Q: What does rev-vdW-DF2 give for the band of the Si-H stretch of SiH bonded to three Si (2 modes per cell) at the reacting site before the step Si-H* + MoO2Cl2 → Si-MoO2Cl* + HCl on Si(100)-(2×1), with one H on each dimer atom (1.2 nm² cell)?
A: The mean bond length ⟨r⟩ of the stretching bonds is 1.505 Å.

Q: What does r2SCAN+rVV10 give for the band of the Si-O stretch of OH bonded to Si (mixed with the motion of the slab's own bonds; the higher in wavenumber of 2 such; one mode per cell) at the reacting site before the step O-H* + Si2Cl6 → O-Si(SiCl3)Cl2* + HCl (SiCl3 = trichlorosilyl) on a-SiO₂ (4.1 OH/nm²) (in-plane cell area of 1.5 nm²) (remark: one small patch, and a learned potential made the glass)?
A: The mean bond length ⟨r⟩ of the stretching bonds is 1.620 Å, the Cartesian force constant of the bonded pair projected onto the bond axis is 28.6 eV/Å² and the fraction of the band's vibrational character from the assigned motion is 66 %.

Q: What does r2SCAN+rVV10 give for the band of the symmetric N-H stretch of weakly hydrogen-bonded NH2 bonded to Si (3 modes per cell) at the reacting site before the step N-H* + HfCp(NMe2)3 → N-Hf(C5H5)(NMe2)2* + HNMe2 on β-Si₃N₄(0001) with surface densities of 6.0 nm⁻² for NH₂ and 6.0 nm⁻² for NH (in-plane cell area of 1.5 nm²)?
A: The mean bond length ⟨r⟩ of the stretching bonds is 1.011 Å, the Cartesian force constant of the bonded pair projected onto the bond axis is 41.8 eV/Å² and the H···N hydrogen bond distance is 2.24 Å.